{"compound": "K4 O4 Th1", "space_group": "C2/m", "method": "r²SCAN+D3(BJ)", "remark": "doubtful", "harmonic mean of the directional hole effective masses [m0]": 3.242}
{"compound": "Ba2 H6 Os1", "space_group": "Fm-3m", "system": "Vac(Os)[0], 36-atom cell, from the pure elements", "method": "SevenNet-l3i5 (machine-learned potential)", "ΔE_f [eV]": 2.47}
{"compound": "Ni2BiSbAs2", "space_group": "P21", "method": "MS-PBEl", "remark": "doubtful: it includes the strain energy of another functional's geometry", "ΔE_f [eV atom⁻¹]": -0.17}
{"compound": "Al1 Ga1 Se4 Sr1 (100)", "space_group": "P4/nbm", "system": "3.8 Å film", "method": "r2SCAN meta-GGA", "electron affinity [eV]": 3.11}